Mg2AlSi2 (space group Immm)
functional: r2SCAN+SOC
density of states within about 0.2 eV of the Fermi level: 0.311 states/eV per atom